DFT results

As measured, Fe2P (P-62m) has a formation enthalpy of -160.3 kJ/mol (298 K, relative to white phosphorus). allabogdanite (Fe2P) (Pnma) was studied in r²SCAN, where its energy of formation equals -0.3 eV/atom.